First-principles data

With r2SCAN+rVV10, we obtain for triclinic C10H13CuN3O7 (P-1, #2) a ΔE to next VB (same spin) of 0.00 eV and an absolute energy difference between the majority- and minority-spin VBMs of 0.12 eV.
Calculations on rhombohedral lithium zinc fluoride (LiZnF3) (R3c, #161) with DFT-r2SCAN yield a modulus of the zinc nuclear quadrupole coupling e²Qq/h of 2.83 MHz, a max. NQR freq. (Zn) of 0.850 MHz, a F-site V_zz of 6.77 ×10²¹ V/m² and an asymmetry parameter of the electric field gradient at F of 0.37.
With DFT-r2SCAN, we obtain for tetragonal intermetallic Fe3Ir2Pt (P4/mmm, #123) a Fe spin moment magnitude (with SOC) of 3.24 Bohr magnetons.
Calculations on triclinic barium tungsten oxide (Ba3WO6) (P1, #1) with DFT-r2SCAN yield a cell volume per atom of 16.3 Å3/atom.
With r2SCAN+rVV10 shifted to the HSE06 gap, we obtain for trigonal SnGe2Br6 (P-3m1, #164) a long-wavelength refractive index of 2.39, a high-frequency dielectric constant ε_∞ of 5.71, a refractive index at 589 nm of 2.55, a long-wavelength birefringence of 0.075, a Δn(589 nm) of 0.088 and a direct optical absorption onset E_onset at 1 μm⁻¹ of 3.19 eV.
With DFT-r2SCAN, we obtain for rhombohedral intermetallic La2RhAg (R-3m, #166) a number of electrons in occupied 5d states per La atom of 2.1, a La 5d-band center vs. E_F (occupied states) of -2.00 eV, a number of electrons in occupied 4f states per La atom of 0.2, a La 4f-band center vs. E_F (occupied states) of -2.06 eV, a number of electrons in occupied 4d states per Rh atom of 8.3 and a Rh 4d-band center vs. E_F (occupied states) of -2.60 eV.
With r2SCAN+rVV10, we obtain for monoclinic Ra2HgO2I2 (C2/m, #12) a m_h* along [10−1] of 1.6 m₀, a hole effective mass along the b axis of 3.1 m₀ and an effective hole mass along a direction tilted 22° from the normal to the a–b plane of 3.9 m₀.
Calculations on Sr2Ir3ZnGe4 (P-4m2) with DFT-r2SCAN yield a number of electrons in occupied 5d states per Ir atom of 8.2, an Ir 5d-band center vs. E_F (occupied states) of -2.76 eV, a number of electrons in occupied 3d states per Zn atom of 10, a Zn 3d-band center vs. E_F (occupied states) of -7.70 eV, a number of electrons in occupied 4s states per Ge atom of 1.5 and a Ge 4s-band center vs. E_F (occupied states) of -9.14 eV.